DFT results

Calculations on TaN(10-10) [P-62m] deposited on tetragonal CuGaTe2(103) with r2SCAN+rVV10 yield a closest atomic contact across the interface of 2.16 Å and an interface dipole Δ of -0.95 eV.

Calculations on cubic Ge(100) deposited on tetragonal CdZnTe2(001) [zincblende (100)] with r2SCAN+rVV10 yield a work of separation per unit area of 0.92 J m⁻², a closest atomic contact across the interface of 2.38 Å and an interface dipole Δ of 0.25 eV.

Calculations on the N-terminated diamond(001)/Sc3RuC4 interface with r2SCAN with HSE06 band edges (remark: this method failed its lab check) yield an n-type barrier height of 3.35 eV and a p-type barrier height of 1.95 eV.

With r2SCAN+rVV10, we obtain for cubic K2SnCl6(100) deposited on tetragonal Ba4As2O(001) a work of separation per unit area of 0.93 J m⁻², a closest atomic contact across the interface of 2.98 Å and an interface dipole Δ of -0.14 eV.

Calculations on the tetragonal TbVO4(100)/trigonal HfS2(0001) heterojunction with r2SCAN+rVV10 with HSE06 band edges (remark: 4f levels left out) yield a band offset VBM(film) − VBM(substrate) of -1.53 eV and a band offset CBM(film) − CBM(substrate) of 1.08 eV.

Calculations on the 4H-SiC/a-Al2Mg2O5 interface with r2SCAN with hybrid band edges (remark: a learned potential made the glass; this method failed a lab check: barrier for electrons) yield a ΔEc (insulator relative to the semiconductor) of 0.59 eV.

With r2SCAN with HSE06 band edges, we obtain for C49-TiSi2 on Si(001), with segregated Cl (remark: this method failed its lab check) an n-type barrier height of 0.58 eV and a p-type barrier height of 0.53 eV.

Calculations on the SrSnO3/Ba0.5Pb0.5SnO3 heterojunction (substrate: PrScO3(001)) with a dielectric-dependent hybrid + SOC (remark: this method failed a lab check: barrier for electrons) yield a band offset CBM(second layer) − CBM(first layer) of -0.533 eV.

Calculations on hexagonal Ru(0001) deposited on cubic OsSi(110) with r2SCAN+rVV10 (remark: this method failed a lab check: work of separation) yield a work of separation per unit area of 4.56 J m⁻².

Calculations on orthorhombic WP2(010) deposited on tetragonal TiAl(101) with r2SCAN+rVV10 yield a work of separation per unit area of 2.81 J m⁻², a closest atomic contact across the interface of 2.31 Å and a contact potential difference Φ(film) − Φ(substrate) of 0.66 eV.

With DFT (r2SCAN), we obtain for Ga_Si substitutional defect at the interface between Ag(111) and Si(111) (1.95×10¹⁴ per cm²) (remark: another sort of site lies lower; an idealized interface; this method failed its lab check) an energy on the substitutional site in the interior of Ag relative to the main interface site of -0.20 eV.

Calculations on the H-terminated diamond(110)/Ti3Ga interface with DFT (r2SCAN) yield an interface energy E_int of 1.16 J m⁻².

Calculations on the InAs(110)/Ta2Si interface with r2SCAN with HSE06 band edges (remark: this method failed its lab check) yield an n-type barrier height of -0.41 eV and a p-type barrier height of 0.66 eV.

With r2SCAN+rVV10, we obtain for cubic TaIr3(100) deposited on cubic GeTe(100) (remark: this method failed a lab check: work of separation) a work of separation per unit area of 2.59 J m⁻².

With r2SCAN+rVV10, we obtain for cubic La2O3(110) deposited on cubic Pd(110) (remark: this method missed its lab check) a bulk static εzz of the film material (z along the film normal) of 16.6 and a clamped-ion bulk permittivity of the film material in the film thickness direction of 4.03.

Calculations on a film of Pd(001) on Ti-terminated PbTiO3(100) with r2SCAN+rVV10 yield an interfacial distance of 2.07 Å.

With r2SCAN with HSE06 band edges, we obtain for the Si(111)/CrSi interface, with interfacial Ag (remark: this method failed its lab check) an n-type barrier height of 0.56 eV and a p-type barrier height of 0.56 eV.

Calculations on cubic ThN(100) deposited on cubic NiO(100) with r2SCAN+rVV10 (remark: this method failed a lab check: work of separation) yield a work of separation per unit area of 2.31 J m⁻².

Calculations on Im-3m Li(100) on P42/mnm MgF2(100) with r2SCAN+rVV10 yield a closest atomic contact across the interface of 1.81 Å and an interface dipole Δ of -0.16 eV.

With r2SCAN+rVV10 with HSE06 band edges, we obtain for P21/c HfO2(11-1) on C2/c Y2SiO5(10-1) a band offset VBM(film) − VBM(substrate) of 0.46 eV and a band offset CBM(film) − CBM(substrate) of -0.43 eV.

With HSE06 with r2SCAN's spin-orbit shift, we obtain for a MoTe2/In2Se3-tet heterobilayer a computed Eg(bottom layer) of 1.504 eV and a computed Eg(top layer) of 1.367 eV.

Calculations on the SiGe(110)/IrTe2 interface with DFT (r2SCAN) yield an interface energy E_int of 0.27 J m⁻².

With r2SCAN with HSE06 band edges, we obtain for the BP(110)/Mo2C interface (remark: this method failed a lab check: a barrier's change between two contacts on one III–V crystal; this method failed a lab check: a barrier's change between two nitrides or other such compounds on Si or Ge) an n-type barrier height of 0.98 eV and a p-type barrier height of 0.96 eV.

Calculations on a crystalline MoVN2 gate on a-HfO2, with 4.5 O/nm² at the interface with r2SCAN with HSE06 band edges (remark: a learned potential made the glass; doubtful) yield a p-type barrier height of 2.865 eV.

With r2SCAN+rVV10, we obtain for a film of Ir(001) on V-terminated VB2(0001) an interface separation energy of 7.18 J m⁻², a W_adh (upper limit 2 × metal surface energy) of 7.11 J m⁻², a contact angle of 0 ° and an interfacial distance of 2.00 Å.

With r2SCAN with HSE06 band edges, we obtain for crystalline Ru on amorphous ZrO2 with 2 O/nm² between them (remark: a learned potential made the glass; doubtful) a p-type barrier height of 3.317 eV.

With r2SCAN+rVV10 with HSE06 band edges, we obtain for the tetragonal Rb2HgO2(001)/tetragonal BaS3(100) heterojunction a band offset VBM(film) − VBM(substrate) of 1.44 eV and a band offset CBM(film) − CBM(substrate) of 2.38 eV.

Calculations on the ZnSe/GaAs heterojunction (substrate: ZnSe0.9375Te0.0625(110)) with HSE06 + SOC (remark: this method failed a lab check: barrier for electrons) yield a band offset CBM(second layer) − CBM(first layer) of -0.087 eV. In the lab, the interface of ZnSe with GaAs shows a conduction band offset of 0.26 eV (in size, (001) face, ZnSe on GaAs(001), Zn-rich interface, photoemission).

With a dielectric-dependent hybrid + SOC, we obtain for KTa0.75Nb0.25O3/CaHf0.5Ti0.5O3 on SrTiO3(001) a band offset VBM(first layer) − VBM(second layer) of -0.026 eV, a computed Eg(first layer) of 3.551 eV and a computed Eg(second layer) of 4.915 eV.

Calculations on Ag3In on Si(001) with DFT (r2SCAN) yield an interface energy E_int of 0.89 J m⁻².

Calculations on tetragonal Sr4P2O(001) deposited on monoclinic AlGa3N4(010) [wurtzite (11-20)] with r2SCAN+rVV10 yield a work of separation per unit area of 1.01 J m⁻², a closest atomic contact across the interface of 2.41 Å and an interface dipole Δ of -1.30 eV.

With r2SCAN+rVV10 with HSE06 band edges, we obtain for the orthorhombic LaLuO3(100)/tetragonal SnO2(100) heterojunction a band offset VBM(film) − VBM(substrate) of 0.78 eV and a band offset CBM(film) − CBM(substrate) of 4.48 eV.